In2GaAlP4 (R3m, rhombohedral) / DFT (PBEsol) / electron band mass: 0.10 m_e
α-YAl3, biaxial ε∥ = -1.2%, (0001) plane / DFT (r2SCAN) / DOS within ~0.2 eV of EF: 0.313 states/eV per atom / mean in-plane normal stress in the tension-positive convention: -2.047 GPa
W3MoS8 (Imm2), +2% uniaxial strain along [100], other dimensions held / GFN1-xTB (tight binding) / electron band mass: 0.77 m_e
beta-LiAlH4, under uniaxial strain of +2% in the [001] direction, other dimensions fixed / HSE06@PBE / theoretical bandgap: 4.89 eV
LiCa2Al (Fm-3m) / DFT (PBE) / DOS within ~0.2 eV of EF: 0.634 states/eV per atom / average band velocity magnitude at EF: 3.506 10⁵ m/s
HfV3O8 (P-4m2, tetragonal) / DFT (PBE) / max. atomic spin moment ms: 0.949 μ_B
K2TiMoO6 (Amm2, orthorhombic) / DFT (r2SCAN) / formation energy from the elements: -2.50 eV per atom
Zr3GeO8 (I-42m, tetragonal) / GLLB-SC / theoretical min. direct gap: 7.086 eV
ordered AlSe0.5S0.5 (R3m, rhombohedral), 1.5 GPa / DFT-LDA / reciprocal of the direction-averaged inverse hole effective mass: 0.407 m_e
simple cubic Bi (Pm-3m, cubic) / DFT (PBEsol) / DOS within ~0.2 eV of EF: 0.561 states/eV per atom
Fe (Fm-3m, cubic) / CHGNet 0.3.0 (machine-learned potential) / c11: 31.82 GPa / c12: 53.48 GPa / c44: 67.36 GPa
ordered Zr0.8Hf0.2O2 (Immm, orthorhombic), 12 GPa / optB88-vdW / theoretical min. direct gap: 3.642 eV